## Ca₂Fe₂N₃ (space group C2/m)
DFT-r2SCAN results
CBM effective mass: 1.86 m_e

## CuGaAl (space group F4̄3m)
DFT-r2SCAN results
fraction of incident solar radiation absorbed by a flat surface: 28 %
−ε_1/ε_2 at 250 nm: 1.00
optical reflectivity at a wavelength of 250 nm: 62 %
visible light transmission (VLT) at 10 nm film thickness: 32 %
difference in reflectivity between polarization directions at a wavelength of 250 nm: 0 points
plasma frequency anisotropy ω_p,mid/ω_p,max along the principal axes: 1

## Y4CdCl12 (space group C2/m)
r2SCAN+rVV10 with independent particles and HSE06's gap results
independent-particle electronic dielectric constant: 3.91
theoretical maximum solar cell efficiency for a film 500 nm thick: 14.8 %

## strontium zinc tantalate (Sr₃ZnTa₂O₉) (space group P4/mmm)
DFT-r2SCAN results
total magnetic moment per atom: 0.00 μB per atom

## LiBaLuS₃ (space group C2/m)
DD-r2SCANH with spin-orbit coupling results
calculated E_gap: 3.22 eV

## Cs₂BiH (space group Cmcm)
DFT-r2SCAN results
total magnetic moment per atom: 0.00 μB per atom

## Sr₂MgP₂ (space group Cmc2₁)
DFT-HSE06 results
calculated E_gap: 1.97 eV

## InGaS₂ (space group Cm)
r2SCAN+rVV10 results
remark: without LO-TO splitting
highest phonon wavenumber at q = 0 (without LO–TO splitting): 329 cm-1

## CoZrTa₃Se₄ (space group Pbam)
DFT-r2SCAN results
density: 7.80 g/cm^3
energy relative to competing phases: 89 meV per atom
cohesive energy: 5.76 eV/atom
N(E_F): 0.24 per eV per atom

## LiMgInSn (space group P4mm)
DFT-r2SCAN results
r2SCAN electron-phonon resistivity at 300 K in the lowest-resistivity direction: 6.63 μΩ cm
ρ_max/ρ_min over crystal directions in r2SCAN: 1.85
ρ_ph(77 K) from Ziman's formula with r2SCAN: 1.51 μΩ cm
temperature coefficient of resistivity (TCR) due to electron-phonon scattering at 300 K, calculated with r2SCAN: 0.351 % per K
r2SCAN Drude scattering time τ at 300 K: 9.0 fs
r2SCAN plasma frequency: 8.34 eV

## LuNbC₂ (space group R3̄m)
PBEsol, quasi-harmonic to first order results
direction-averaged linear CTE at 300 K from PBEsol: 6.9 ×10⁻⁶ K⁻¹
PBEsol mean coefficient of linear thermal expansion (CLTE) between 300 and 1000 K: 8.1 ×10⁻⁶ K⁻¹
average Grüneisen parameter at 300 K (PBEsol): 1.79
α_V B_T (300 K, PBEsol): 4.63 MPa/K

## BiNbO₂Cl₄ (space group Pm)
r2SCAN+rVV10 results
cell volume per atom: 23.3 Å³/atom

## BaHI (space group P4/nmm)
rev-vdW-DF2 results
density: 5.20 g/cm^3
energy relative to competing phases: -49 meV per atom
lab value: density = 4.8 g/cm³ (PbClF type, 298 K)

## NaI (space group Fm-3m), temperature: 300
r2SCAN+rVV10 results
proportion of heat-carrying phonon scattering due to four-phonon interactions in an r2SCAN BTE calculation at 300 K: 32 %
r2SCAN BTE mean free path Λ_50 at 50% thermal conductivity accumulation at 300 K: 19.7 nm

## strontium tellurite (SrTeO₃) (space group P2₁/c)
DFT-r2SCAN results
E_f: -2.09 eV/atom

## SrZnGe (space group P6₃/mmc)
r2SCAN, from the Fermi surface results
mean plasma energy ħω_p: 1.39 eV